EAM (force field) gives Co$_{6}$NiAgCu$_{4}$ [Cm] a modulus of rigidity (Hill average) of 48.91 GPa, a Hill-averaged Young's modulus of 130.4 GPa, a highest Gamma-point phonon wavenumber of the calculated cell of 291.8 1/cm, a Co$_{3}$AgCu$_{2}$–Co$_{3}$NiCu$_{2}$ mixing energy (Amm2 endmembers as reference) of 13.31 meV/atom, a polycrystalline Poisson's ratio ν (Hill average) of 0.334 and a polycrystalline P-wave velocity of 4.673 km/s.

r²SCAN+rVV10 gives Tl2AlGaSe4 [I-42m] a modulus of rigidity (Hill average) of 17.29 GPa, a Hill-averaged Young's modulus of 44.50 GPa, a highest Gamma-point phonon wavenumber of the calculated cell of 373.2 1/cm, a polycrystalline Poisson's ratio ν (Hill average) of 0.287, a polycrystalline P-wave velocity of 2.967 km/s and a polycrystalline transverse sound velocity of 1.622 km/s.

PET-OMat-S (machine-learned potential) gives Ti$_{12}$AlCd$_{3}$P$_{2}$ [P$\bar{6}$] a modulus of rigidity (Hill average) of 37.61 GPa, a Hill-averaged Young's modulus of 101.1 GPa, a highest Gamma-point phonon wavenumber of the calculated cell of 436.9 1/cm, a Ti$_{6}$Cd$_{2}$P–Ti$_{6}$Al$_{2}$P mixing energy (P$\bar{6}$2m endmembers as reference) of 6.737 meV/atom, a polycrystalline Poisson's ratio ν (Hill average) of 0.344 and a polycrystalline P-wave velocity of 5.449 km/s.

SevenNet-0 (machine-learned potential) predicts that Sr$_{2}$CaRuO$_{6}$ [Fm$\bar{3}$m] (remark: not the ground state) has a modulus of rigidity (Hill average) of 18.45 GPa, a Hill-averaged Young's modulus of 52.52 GPa, an elastic stiffness c11 of 210.5 GPa, an elastic stiffness c12 of 66.68 GPa, an elastic stiffness c44 of 3.68 GPa and a highest Gamma-point phonon wavenumber of the calculated cell of 754.0 1/cm.

GAM gives chalcopyrite BeSiAs$_{2}$ a modulus of rigidity (Hill average) of 59.45 GPa, a Hill-averaged Young's modulus of 139.6 GPa, an elastic stiffness c11 of 131.9 GPa, an elastic stiffness c12 of 40.02 GPa, an elastic stiffness c13 of 40.90 GPa and an elastic stiffness c33 of 134.8 GPa.

DFT-r2SCAN gives MgAlGaO4 [Imma] a modulus of rigidity (Hill average) of 96.12 GPa, a Hill-averaged Young's modulus of 247.7 GPa, a MgAl$_{2}$O$_{4}$–MgGa$_{2}$O$_{4}$ mixing energy (Fd$\bar{3}$m endmembers as reference) of 8.426 meV/atom, a polycrystalline Poisson's ratio ν (Hill average) of 0.289, a polycrystalline P-wave velocity of 8.548 km/s and a polycrystalline transverse sound velocity of 4.659 km/s.

PET-OMat-S (machine-learned potential) predicts that Ca$_{2}$Fe$_{2}$P$_{2}$CN [Imma] has a modulus of rigidity (Hill average) of 70.03 GPa, a Hill-averaged Young's modulus of 175.7 GPa, a highest Gamma-point phonon wavenumber of the calculated cell of 941.9 1/cm, a CaFePN–CaFePC mixing energy (P4/nmm endmembers as reference) of -1.964 meV/atom, a polycrystalline Poisson's ratio ν (Hill average) of 0.255 and a polycrystalline P-wave velocity of 7.159 km/s.

SevenNet-l3i5 (machine-learned potential) predicts that CuNi3Sn2Sb [Cm] has a modulus of rigidity (Hill average) of 30.65 GPa, a Hill-averaged Young's modulus of 83.61 GPa, a polycrystalline Poisson's ratio ν (Hill average) of 0.364, a polycrystalline P-wave velocity of 4.143 km/s, a polycrystalline transverse sound velocity of 1.916 km/s and a Θ$_{D}$ (elastic) of 249.8 K.

PET-OMAD-S (machine-learned potential) gives Ge$_{3}$Si$_{2}$C [P3m1] a modulus of rigidity (Hill average) of 50.84 GPa, a Hill-averaged Young's modulus of 128.5 GPa, an elastic stiffness c11 of 152.3 GPa, an elastic stiffness c12 of 51.56 GPa, an elastic stiffness c13 of 53.71 GPa and an elastic stiffness c33 of 201.2 GPa.

PET-OMat-S (machine-learned potential) gives In$_{5}$SnSb$_{2}$AsTe [P1] a modulus of rigidity (Hill average) of 17.17 GPa, a Hill-averaged Young's modulus of 44.52 GPa, a highest Gamma-point phonon wavenumber of the calculated cell of 194.1 1/cm, an In$_{5}$SnSb$_{3}$Te–In$_{5}$SnAs$_{3}$Te mixing energy (P1 endmembers as reference) of 1.085 meV/atom, a polycrystalline Poisson's ratio ν (Hill average) of 0.297 and a polycrystalline P-wave velocity of 3.346 km/s.

PET-OMat-S (machine-learned potential) predicts that Li$_{4}$BaBi$_{2}$ [R$\bar{3}$m] has a modulus of rigidity (Hill average) of 19.90 GPa, a Hill-averaged Young's modulus of 47.12 GPa, an elastic stiffness c11 of 59.05 GPa, an elastic stiffness c12 of 11.59 GPa, an elastic stiffness c13 of 7.45 GPa and an elastic stiffness c33 of 53.25 GPa.

PET-OMat-S (machine-learned potential) predicts that Ca$_{4}$Cu$_{3}$NiSi$_{8}$ [C2/m] has a modulus of rigidity (Hill average) of 28.62 GPa, a Hill-averaged Young's modulus of 75.40 GPa, a highest Gamma-point phonon wavenumber of the calculated cell of 355.5 1/cm, a CaNiSi$_{2}$–CaCuSi$_{2}$ mixing energy (P63/mmc endmembers as reference) of -5.283 meV/atom, a polycrystalline Poisson's ratio ν (Hill average) of 0.317 and a polycrystalline P-wave velocity of 5.448 km/s.

PET-OMat-S (machine-learned potential) gives Pd$_{2}$Au$_{2}$AgCu$_{2}$ [C2/m] a modulus of rigidity (Hill average) of 32.04 GPa, a Hill-averaged Young's modulus of 89.14 GPa, a polycrystalline Poisson's ratio ν (Hill average) of 0.391, a polycrystalline P-wave velocity of 3.723 km/s, a polycrystalline transverse sound velocity of 1.573 km/s and a Θ$_{D}$ (elastic) of 212.7 K.

EAM (force field) predicts that Ni4Pt4Cu [I4/mmm] has a modulus of rigidity (Hill average) of 54.79 GPa, a Hill-averaged Young's modulus of 150.8 GPa, an elastic stiffness c11 of 296.3 GPa, an elastic stiffness c12 of 133.0 GPa, an elastic stiffness c13 of 180.1 GPa and an elastic stiffness c33 of 241.0 GPa.

PET-MAD-S 1.6 (machine-learned potential) predicts that RhPd$_{2}$Cu$_{5}$ [I4/mmm] has a modulus of rigidity (Hill average) of 46.66 GPa, a Hill-averaged Young's modulus of 127.5 GPa, an elastic stiffness c11 of 220.3 GPa, an elastic stiffness c12 of 104.9 GPa, an elastic stiffness c13 of 153.9 GPa and an elastic stiffness c33 of 168.8 GPa.

DFT-PBEsol predicts that CaTi$_{2}$O$_{4}$ [Cmcm] has a modulus of rigidity (Hill average) of 102.2 GPa, a Hill-averaged Young's modulus of 261.4 GPa, a polycrystalline Poisson's ratio ν (Hill average) of 0.279, a polycrystalline P-wave velocity of 8.595 km/s, a polycrystalline transverse sound velocity of 4.756 km/s and a Θ$_{D}$ (elastic) of 720.6 K.

Stillinger-Weber (force field) gives Cd$_{2}$ZnHg$_{5}$S$_{6}$Se$_{2}$ [P1] a modulus of rigidity (Hill average) of 27.01 GPa, a Hill-averaged Young's modulus of 71.08 GPa, a highest Gamma-point phonon wavenumber of the calculated cell of 400.4 1/cm, a CdZn$_{3}$S$_{3}$Se–CdHg$_{3}$S$_{3}$Se mixing energy (Cm endmembers as reference) of 6.935 meV/atom, a polycrystalline Poisson's ratio ν (Hill average) of 0.316 and a polycrystalline P-wave velocity of 3.837 km/s.

PET-MAD-S 1.6 (machine-learned potential) gives Al$_{3}$BAs$_{2}$P$_{2}$ [Cm] a modulus of rigidity (Hill average) of 56.26 GPa, a Hill-averaged Young's modulus of 138.1 GPa, a highest Gamma-point phonon wavenumber of the calculated cell of 605.4 1/cm, an Al$_{3}$BAs$_{4}$–Al$_{3}$BP$_{4}$ mixing energy (Cm endmembers as reference) of -7.024 meV/atom, a polycrystalline Poisson's ratio ν (Hill average) of 0.227 and an estimated Vickers hardness (empirical correlation) of 8.495 GPa.

MACE-MPA-0 (machine-learned potential) predicts that Fe$_{5}$Co$_{3}$Pd$_{2}$ [C2/m] has a modulus of rigidity (Hill average) of 45.54 GPa, a Hill-averaged Young's modulus of 125.3 GPa, a highest Gamma-point phonon wavenumber of the calculated cell of 242.5 1/cm, a polycrystalline Poisson's ratio ν (Hill average) of 0.376, a polycrystalline P-wave velocity of 5.111 km/s and a polycrystalline transverse sound velocity of 2.276 km/s.

SOGGA predicts that Rb$_{2}$K$_{2}$Cd$_{2}$SnSi [Amm2] has a modulus of rigidity (Hill average) of 8.17 GPa, a Hill-averaged Young's modulus of 20.93 GPa, a highest Gamma-point phonon wavenumber of the calculated cell of 291.2 1/cm, a polycrystalline Poisson's ratio ν (Hill average) of 0.280, a polycrystalline P-wave velocity of 2.726 km/s and a polycrystalline transverse sound velocity of 1.506 km/s.

MEAM (force field) predicts that FeCoNi [P4/mmm] has a modulus of rigidity (Hill average) of 73.68 GPa, a Hill-averaged Young's modulus of 196.5 GPa, an elastic stiffness c11 of 355.1 GPa, an elastic stiffness c12 of 85.64 GPa, an elastic stiffness c13 of 148.0 GPa and an elastic stiffness c33 of 294.6 GPa. Measurements on FeCoNi (fcc, Fm-3m) find a shear modulus of 62.1 GPa and a Young's modulus of 162.3 GPa (tensile test).

SevenNet-0 (machine-learned potential) gives ZrTi$_{2}$MoZn$_{2}$ [Cmmm] a modulus of rigidity (Hill average) of 13.46 GPa, a Hill-averaged Young's modulus of 39.01 GPa, a highest Gamma-point phonon wavenumber of the calculated cell of 211.4 1/cm, a Ti$_{3}$MoZn$_{2}$–Zr$_{3}$MoZn$_{2}$ mixing energy (Cmmm endmembers as reference) of 48.40 meV/atom, a polycrystalline Poisson's ratio ν (Hill average) of 0.449 and a polycrystalline P-wave velocity of 4.617 km/s.

PBE0 predicts that Cs$_{2}$CaZn$_{2}$S$_{4}$ [C2/m] has a modulus of rigidity (Hill average) of 18.28 GPa, a Hill-averaged Young's modulus of 45.63 GPa, a polycrystalline Poisson's ratio ν (Hill average) of 0.248, a polycrystalline P-wave velocity of 3.757 km/s, a polycrystalline transverse sound velocity of 2.174 km/s and a Θ$_{D}$ (elastic) of 239.6 K.

PET-OMat-S (machine-learned potential) predicts that Y$_{8}$InSe$_{4}$ [I4/m] has a modulus of rigidity (Hill average) of 25.74 GPa, a Hill-averaged Young's modulus of 67.05 GPa, an elastic stiffness c11 of 85.99 GPa, an elastic stiffness c12 of 35.49 GPa, an elastic stiffness c13 of 43.11 GPa and an elastic stiffness c33 of 95.82 GPa.

SevenNet-0 (machine-learned potential) predicts that Ba$_{3}$CaCo$_{2}$Na$_{2}$N$_{2}$ [Fmmm] has a modulus of rigidity (Hill average) of 15.24 GPa, a Hill-averaged Young's modulus of 40.16 GPa, a highest Gamma-point phonon wavenumber of the calculated cell of 779.3 1/cm, a polycrystalline Poisson's ratio ν (Hill average) of 0.317, a polycrystalline P-wave velocity of 3.635 km/s and a polycrystalline transverse sound velocity of 1.880 km/s.

SevenNet-l3i5 (machine-learned potential) gives Sc3GeTe2 [Fddd] a modulus of rigidity (Hill average) of 27.31 GPa, a Hill-averaged Young's modulus of 71.84 GPa, a polycrystalline Poisson's ratio ν (Hill average) of 0.315, a polycrystalline P-wave velocity of 4.420 km/s, a polycrystalline transverse sound velocity of 2.297 km/s and a Θ$_{D}$ (elastic) of 262.7 K.

PET-MAD-S 1.6 (machine-learned potential) predicts that TiRhZn [P-3m1] has a modulus of rigidity (Hill average) of 38.69 GPa, a Hill-averaged Young's modulus of 107.2 GPa, an elastic stiffness c11 of 249.7 GPa, an elastic stiffness c12 of 114.0 GPa, an elastic stiffness c13 of 110.0 GPa and an elastic stiffness c33 of 241.6 GPa.

PET-OMat-S (machine-learned potential) gives MgScRuIrZn$_{2}$ [P1] a modulus of rigidity (Hill average) of 49.30 GPa, a Hill-averaged Young's modulus of 130.3 GPa, a highest Gamma-point phonon wavenumber of the calculated cell of 323.5 1/cm, a Mg$_{2}$RuIrZn$_{2}$–Sc$_{2}$RuIrZn$_{2}$ mixing energy (Amm2 endmembers as reference) of -11.61 meV/atom, a polycrystalline Poisson's ratio ν (Hill average) of 0.321 and a polycrystalline P-wave velocity of 4.630 km/s.

PET-MAD-S 1.6 (machine-learned potential) predicts that TiV$_{2}$N [P4/nmm] has a modulus of rigidity (Hill average) of 81.57 GPa, a Hill-averaged Young's modulus of 213.8 GPa, an elastic stiffness c11 of 320.8 GPa, an elastic stiffness c12 of 123.6 GPa, an elastic stiffness c13 of 115.7 GPa and an elastic stiffness c33 of 342.4 GPa.

PET-OMat-S (machine-learned potential) gives Ba$_{2}$Ge$_{6}$Te$_{7}$Se [Cm] a modulus of rigidity (Hill average) of 9.83 GPa, a Hill-averaged Young's modulus of 25.56 GPa, a highest Gamma-point phonon wavenumber of the calculated cell of 181.2 1/cm, a polycrystalline Poisson's ratio ν (Hill average) of 0.300, a polycrystalline P-wave velocity of 2.535 km/s and a polycrystalline transverse sound velocity of 1.355 km/s.

PET-OMAD-S (machine-learned potential) predicts that YZr$_{2}$Ga [Cmcm] has a modulus of rigidity (Hill average) of 28.48 GPa, a Hill-averaged Young's modulus of 75.15 GPa, a polycrystalline Poisson's ratio ν (Hill average) of 0.319, a polycrystalline P-wave velocity of 4.154 km/s, a polycrystalline transverse sound velocity of 2.141 km/s and a Θ$_{D}$ (elastic) of 251.8 K.

PET-OMat-S (machine-learned potential) gives Co$_{3}$Ag$_{2}$PdSb$_{6}$ [R$\bar{3}$] a modulus of rigidity (Hill average) of 32.19 GPa, a Hill-averaged Young's modulus of 86.37 GPa, a highest Gamma-point phonon wavenumber of the calculated cell of 207.0 1/cm, a CoPdSb$_{2}$–CoAgSb$_{2}$ mixing energy (P$\bar{3}$m1 endmembers as reference) of 7.480 meV/atom, a polycrystalline Poisson's ratio ν (Hill average) of 0.342 and a polycrystalline P-wave velocity of 3.958 km/s.